{"formula": "elementary step MoO₂Br₂* → MoOBr₂* + O* on Mo₃Si(110) (Si termination) with N(CH₃)₂ pre-adsorbed at 3.7 per nm²", "case": "slab cell with a surface area of 1.35 nm²", "xc": "harmonic transition-state theory on r²SCAN+rVV10//rev-vdW-DF2", "remark": "the same calculation in rev-vdW-DF2 missed its lab check on clean surfaces' barriers; the layer rearranges into a higher form than its reference, and a lower one may exist; the search may have missed a lower arrangement of the layer; may be too fast, as any rise to the separated fragments isn't counted", "log10(kf/s⁻¹) at 200 °C": 6.3, "log10(kf/s⁻¹) at 300 °C": 7.5, "log10(kf/s⁻¹) at 400 °C": 8.3, "log₁₀ of the reaction probability per gas-surface collision at 300 °C, without blocking by the layer": 0.0}
{"formula": "dissociation of adsorbed Hf(NH₃)I into adsorbed Hf(NH₂)I and H on the Hf/N-terminated HfN(100) surface", "xc": "harmonic transition-state theory on optB88-vdW//rev-vdW-DF2", "remark": "the same calculation in rev-vdW-DF2 missed its lab check on barriers; the barrier may be too low, as DFT didn't follow the whole path", "log10(kf/s⁻¹) at 200 °C": 9.7, "log10(kf/s⁻¹) at 300 °C": 10.1, "log10(kf/s⁻¹) at 400 °C": 10.4, "log₁₀(k_−1/s⁻¹), reverse step, per site with θ = 1 for each reacting adsorbate, T = 300 °C": -6.4}
{"formula": "ZrBr₂* → ZrBr* + Br* step on ZrSi₂(021) with Si termination and axes c < a < b", "xc": "harmonic transition-state theory on rev-vdW-DF2", "remark": "this method missed its lab check on barriers", "log10(kf/s⁻¹) at 200 °C": 4.9, "log10(kf/s⁻¹) at 300 °C": 6.2, "log10(kf/s⁻¹) at 400 °C": 7.2, "log₁₀(k_−1/s⁻¹), reverse step, per site with θ = 1 for each reacting adsorbate, T = 300 °C": 6.7}
{"formula": "reaction AlCl₃* + CuCl* → AlCl₄* + Cu* on Al/Cu-terminated η2-CuAl(001) (axes b < c < a)", "xc": "harmonic transition-state theory on RPBE//rev-vdW-DF2", "remark": "only an estimate, as no saddle converged; further bonds break past the saddle", "log10 of the forward rate coefficient in s⁻¹ per surface site at 200 °C, for unit coverages of the reactants": 4.0, "log10 of the forward rate coefficient in s⁻¹ per surface site at 300 °C, for unit coverages of the reactants": 5.5, "log10 of the forward rate coefficient in s⁻¹ per surface site at 400 °C, for unit coverages of the reactants": 6.6, "log₁₀(k_−1/s⁻¹), reverse step, per site with θ = 1 for each reacting adsorbate, T = 300 °C": 12.6}
{"formula": "reaction Ni(iPr-amd)2* → Ni(CH3CH(CH2)NC(CH3)NCH(CH3)CH3)(iPr-amd)* + H* on Ni/Si-terminated NiSi(010) (axes b < a < c)", "case": "iPr-amd: N,N'-diisopropylacetamidinate", "xc": "harmonic transition-state theory on r²SCAN+rVV10//rev-vdW-DF2", "remark": "the same calculation in rev-vdW-DF2 missed its lab check on barriers; the surface itself rearranges", "log10(kf/s⁻¹) at 200 °C": 0.5, "log10(kf/s⁻¹) at 300 °C": 2.6, "log10(kf/s⁻¹) at 400 °C": 4.1, "log₁₀(k_−1/s⁻¹), reverse step, per site with θ = 1 for each reacting adsorbate, T = 300 °C": -12.7, "log10 of the probability of reaction per surface impingement from the gas at 300 °C": 0.0}
{"formula": "reaction Ir(MeCp)(chd)* → Ir(cyclo[CH2CHCHCHCHCH])(MeCp)* + H* on Ir(211) precovered with 7.7 NH per nm²", "case": "1.82 nm² cell, chd: 1,3-cyclohexadiene", "xc": "harmonic transition-state theory on rev-vdW-DF2", "remark": "this method missed its lab check on clean surfaces' barriers; an adsorbate's ring lies on the surface, and has nearly left its metal; the barrier may be far too high, as the path may not begin at the reactant's lowest pose; the barrier may be too low, as DFT didn't follow the whole path; DFT didn't follow the whole path; may be too fast, as any rise to the separated fragments isn't counted", "log10(kf/s⁻¹) at 200 °C": -2.0, "log10(kf/s⁻¹) at 300 °C": 0.8, "log10(kf/s⁻¹) at 400 °C": 2.7}
{"formula": "the reaction Al(C2H5)3* → Al(C2H5)2* + C2H5* on Al-terminated Al3Ta(110) precovered with 5.0 I per nm²", "case": "1.4 nm² cell", "xc": "harmonic transition-state theory on r²SCAN+rVV10//rev-vdW-DF2", "remark": "the same calculation in rev-vdW-DF2 missed its lab check on clean surfaces' barriers; an adsorbed state may be short-lived; the saddle has no imaginary mode on a rigid slab; may be too fast, as any rise to the separated fragments isn't counted", "log10(kf/s⁻¹) at 200 °C": 10.0, "log10(kf/s⁻¹) at 300 °C": 10.2, "log10(kf/s⁻¹) at 400 °C": 10.3}
{"formula": "the reaction Cu(acac)2* → Cu(acac)* + acac* on Al-terminated θ-CuAl2(001) precovered with 5.5 C2H5 per nm²", "case": "1.83 nm² cell, acac: acetylacetonate", "xc": "harmonic transition-state theory on RPBE//rev-vdW-DF2", "remark": "the surface itself rearranges; the layer rearranges into a higher form than its reference, and a lower one may exist; an adsorbed state may be short-lived; it may split as it lands; may be too fast, as any rise to the separated fragments isn't counted; the reactant is unbound in this method, so this means little", "log10(kf/s⁻¹) at 200 °C": 13.0, "log10(kf/s⁻¹) at 300 °C": 13.1, "log10(kf/s⁻¹) at 400 °C": 13.1}
{"formula": "the reaction TiCl4* + SiI3* → TiCl3* + SiClI3* on Si/Ti-terminated C54-TiSi2(131) (axes a < b < c)", "xc": "harmonic transition-state theory on RPBE//rev-vdW-DF2", "remark": "the saddle has no imaginary mode on a rigid slab; close to its periodic image, so may depend on the cell's size; a much lower path may exist; a reactant or product has no intact minimum; further bonds break past the saddle", "log10 of the forward rate coefficient in s⁻¹ per surface site at 200 °C, for unit coverages of the reactants": -7.5, "log10 of the forward rate coefficient in s⁻¹ per surface site at 300 °C, for unit coverages of the reactants": -3.9, "log10 of the forward rate coefficient in s⁻¹ per surface site at 400 °C, for unit coverages of the reactants": -1.4}
{"formula": "bond cleavage in Ta(CH₃)(NH)Cl* yielding Ta(CH₃)(NH)* + Cl* on ε-TaN(10-11) terminated by N atoms", "xc": "harmonic transition-state theory on rev-vdW-DF2", "remark": "this method missed its lab check on barriers; an earlier saddle may be higher", "log10(kf/s⁻¹) at 200 °C": 4.0, "log10(kf/s⁻¹) at 300 °C": 5.7, "log10(kf/s⁻¹) at 400 °C": 6.8, "log₁₀(k_−1/s⁻¹), reverse step, per site with θ = 1 for each reacting adsorbate, T = 300 °C": 7.2}
{"formula": "reaction MoH2Cp2* + H* → MoHCp2* + H2* on Mo(111)", "xc": "harmonic transition-state theory on optB88-vdW//rev-vdW-DF2", "remark": "the same calculation in rev-vdW-DF2 missed its lab check on barriers; an adsorbate's ring lies on the surface, and has nearly left its metal; the barrier may be far too high, as the path may not begin at the reactant's lowest pose", "log10 of the forward rate coefficient in s⁻¹ per surface site at 200 °C, for unit coverages of the reactants": -16.4, "log10 of the forward rate coefficient in s⁻¹ per surface site at 300 °C, for unit coverages of the reactants": -11.2, "log10 of the forward rate coefficient in s⁻¹ per surface site at 400 °C, for unit coverages of the reactants": -7.6}
{"formula": "BN(C(CH₃)(NCH₃))(CH₃)* + H* formation from BHN(C(CH₃)(NCH₃))(CH₃)* on a (10-11)-oriented Ru surface", "xc": "harmonic transition-state theory on RPBE//rev-vdW-DF2", "log10(kf/s⁻¹) at 200 °C": 12.7, "log10(kf/s⁻¹) at 300 °C": 12.8, "log10(kf/s⁻¹) at 400 °C": 12.9, "log₁₀(k_−1/s⁻¹), reverse step, per site with θ = 1 for each reacting adsorbate, T = 300 °C": 3.0}
{"formula": "reaction PtF6* + H* → PtF5* + HF* on Si-terminated PtSi(011) (axes b < a < c) precovered with 2.5 H per nm²", "case": "slab cell with a surface area of 1.58 nm²", "xc": "harmonic transition-state theory on r²SCAN+rVV10//rev-vdW-DF2", "remark": "the same calculation in rev-vdW-DF2 missed its lab check on clean surfaces' barriers; it may split as it lands; a lower path, on which other bonds change too, may exist; the path may rise further; only an estimate, as no saddle converged; may be too fast, as any rise to the separated fragments isn't counted; further bonds break past the saddle", "log10 of the forward rate coefficient in s⁻¹ per surface site at 200 °C, for unit coverages of the reactants": 0.1, "log10 of the forward rate coefficient in s⁻¹ per surface site at 300 °C, for unit coverages of the reactants": 2.4, "log10 of the forward rate coefficient in s⁻¹ per surface site at 400 °C, for unit coverages of the reactants": 4.0}
{"formula": "SiHCl₃* scission to SiHCl₂* + Cl* on Si-terminated CoSi₂ (111) precovered by 9.0 Cl nm⁻²", "case": "slab cell with a surface area of 1.12 nm²", "xc": "harmonic transition-state theory on optB88-vdW//rev-vdW-DF2", "remark": "the same calculation in rev-vdW-DF2 missed its lab check on clean surfaces' barriers; the surface itself rearranges; the barrier may be too high, as the path starts above the reactants' lowest state; the saddle has no imaginary mode on a rigid slab; may include a further rebuilding of the surface; the saddle is mainly another motion than the bond's breaking", "log10(kf/s⁻¹) at 200 °C": -28.2, "log10(kf/s⁻¹) at 300 °C": -21.2, "log10(kf/s⁻¹) at 400 °C": -16.3}
{"formula": "elementary step CH₂C* + * → CH₂* + C* on Rh(100)", "xc": "harmonic transition-state theory on rev-vdW-DF2", "remark": "this method missed its lab check on barriers; further bonds break past the saddle", "log10(kf/s⁻¹) at 200 °C": 2.1, "log10(kf/s⁻¹) at 300 °C": 4.0, "log10(kf/s⁻¹) at 400 °C": 5.4, "log₁₀(k_−1/s⁻¹), reverse step, per site with θ = 1 for each reacting adsorbate, T = 300 °C": 0.9}
{"formula": "elementary step SiHCl₃* → SiCl₃* + H* on TaSi₂(10-12) (Si termination) with N(CH₃)₂ pre-adsorbed at 3.9 per nm²", "case": "slab cell with a surface area of 1.53 nm²", "xc": "harmonic transition-state theory on rev-vdW-DF2", "remark": "this method missed its lab check on clean surfaces' barriers; the barrier may be too low, as DFT didn't follow the whole path; may be too fast, as any rise to the separated fragments isn't counted", "log10(kf/s⁻¹) at 200 °C": 0.6, "log10(kf/s⁻¹) at 300 °C": 2.7, "log10(kf/s⁻¹) at 400 °C": 4.2, "log₁₀ of the reaction probability per gas-surface collision at 300 °C, without blocking by the layer": -10.6}
{"formula": "the reaction AlH2Cl* → AlHCl* + H* on Al/Ru-terminated RuAl(110)", "xc": "harmonic transition-state theory on rev-vdW-DF2", "remark": "this method missed its lab check on barriers", "log10(kf/s⁻¹) at 200 °C": 12.5, "log10(kf/s⁻¹) at 300 °C": 12.7, "log10(kf/s⁻¹) at 400 °C": 12.7, "log10 of the probability of reaction per surface impingement from the gas at 300 °C": 0.0}
{"formula": "dissociation step *NH₂NH → *NH₂ + *NH on the (111) facet of Pt", "xc": "harmonic transition-state theory on RPBE//rev-vdW-DF2", "log10(kf/s⁻¹) at 200 °C": 5.8, "log10(kf/s⁻¹) at 300 °C": 7.3, "log10(kf/s⁻¹) at 400 °C": 8.4, "log₁₀(k_−1/s⁻¹), reverse step, per site with θ = 1 for each reacting adsorbate, T = 300 °C": 0.4}
{"formula": "decomposition of surface-bound Mo(CO)₂ to surface-bound Mo(CO) and CO on silicon-terminated Mo₅Si₃(110)", "xc": "harmonic transition-state theory on optB88-vdW//rev-vdW-DF2", "remark": "the same calculation in rev-vdW-DF2 missed its lab check on barriers; only an estimate, as no saddle converged", "log10(kf/s⁻¹) at 200 °C": 5.4, "log10(kf/s⁻¹) at 300 °C": 6.7, "log10(kf/s⁻¹) at 400 °C": 7.5, "log₁₀(k_−1/s⁻¹), reverse step, per site with θ = 1 for each reacting adsorbate, T = 300 °C": 7.0}
{"formula": "reaction (Cp)* → cyclo[CCHCHCHCH]* + H* on Al-terminated D023-ZrAl3(110)", "xc": "harmonic transition-state theory on r²SCAN+rVV10//rev-vdW-DF2", "remark": "the same calculation in rev-vdW-DF2 missed its lab check on barriers", "log10(kf/s⁻¹) at 200 °C": 0.8, "log10(kf/s⁻¹) at 300 °C": 2.9, "log10(kf/s⁻¹) at 400 °C": 4.4, "log₁₀(k_−1/s⁻¹), reverse step, per site with θ = 1 for each reacting adsorbate, T = 300 °C": 4.5}
{"formula": "Cl atom transfer from adsorbed AlClF to the Al-terminated NiAl(100) surface, leaving AlF*", "xc": "harmonic transition-state theory on r²SCAN+rVV10//rev-vdW-DF2", "remark": "the same calculation in rev-vdW-DF2 missed its lab check on barriers", "log10(kf/s⁻¹) at 200 °C": 8.6, "log10(kf/s⁻¹) at 300 °C": 9.3, "log10(kf/s⁻¹) at 400 °C": 9.9, "log₁₀(k_−1/s⁻¹), reverse step, per site with θ = 1 for each reacting adsorbate, T = 300 °C": 5.8}
{"formula": "the reaction Ni(CH2CHCH2)(Cp)* → Ni(CH2CCH2)(Cp)* + H* on Ni-terminated δ-Ni2Si(100) (axes b < a < c) precovered with 4.8 I per nm²", "case": "1.05 nm² cell", "xc": "harmonic transition-state theory on optB88-vdW//rev-vdW-DF2", "remark": "the same calculation in rev-vdW-DF2 missed its lab check on clean surfaces' barriers; the barrier may be too high, as the path starts above the reactants' lowest state; the layer rearranges into a higher form than its reference, and a lower one may exist; a lower path may have been missed; may be too fast, as any rise to the separated fragments isn't counted", "log10(kf/s⁻¹) at 200 °C": 1.2, "log10(kf/s⁻¹) at 300 °C": 3.3, "log10(kf/s⁻¹) at 400 °C": 4.8}